Q: What does r²SCAN+rVV10 give for BaNbS4 (C2/c)?
A: The product of resistivity and electron mean free path along the least favourable axis is 288 ×10⁻¹⁶ Ω m².

Task: estimate the HSE06 hybrid DFT result for Al4La2O9 (Pbam).
Answer: theoretical direct band gap 5.35 eV and theoretical band gap with SOC 5.30 eV

Task: estimate the r²SCAN+rVV10 result for RbNaPuS3 (P21/m).
Answer: magnetic moment per atom 0.67 μB per atom

Q: What does r2SCAN meta-GGA give for V2Ta3B6 (Cmmm)?
A: The average Bader charge of Ta is 1.33 e, the average Bader charge of V is 1.04 e and the average Bader charge of B is -1.01 e.

Q: What does r2SCAN meta-GGA give for NbTa6Ti (Amm2)?
A: The d ln μ/d ln V of the magnetic moment μ is 13.5 and the bulk modulus is 174 GPa.

Q: What does r²SCAN+U give for V7BaO9 (P4/mmm)?
A: The stiffness matrix element C11 is 380 GPa, the stiffness matrix element C12 is 58.4 GPa, the stiffness matrix element C13 is 81.2 GPa, the stiffness matrix element C33 is 295 GPa, the stiffness matrix element C44 is 91.0 GPa and the stiffness matrix element C66 is 98.1 GPa.

Q: What does r2SCAN meta-GGA give for Rb4H4Te2O10·10H2O (P-1)?
A: The first-neighbor distance r(H–O) is 0.97 Å, the first-neighbor distance r(Te–O) is 1.85 Å and the first-neighbor distance r(Rb–O) is 2.83 Å.

Task: estimate the r2SCAN meta-GGA result for Zr3Rh4 (R-3).
Answer: theoretical band gap 0.00 eV

Q: What does r2SCAN meta-GGA give for TiTaMnCo (F-43m)?
A: The first-neighbor distance r(Ta–Mn) is 2.61 Å, the first-neighbor distance r(Ti–Co) is 2.61 Å and the first-neighbor distance r(Ti–Mn) is 2.61 Å.

Q: What does r2SCAN meta-GGA give for Zn2Er (Imma)?
A: The interband ε_2 at 0.5 eV is 57, the interband ε_2 at 0.75 eV is 59, the interband ε_2 at 1 eV is 44, the interband ε_2 at 1.25 eV is 24, the interband ε_2 at 1.5 eV is 20 and the interband ε_2 at 2 eV is 12.

Task: estimate the r²SCAN+rVV10 result for SrSn2Se4 (I222).
Answer: E_form -0.89 eV per atom

Task: estimate the r2SCAN meta-GGA result for ZnPt2Mn (I4/mmm).
Answer: E_form -0.70 eV per atom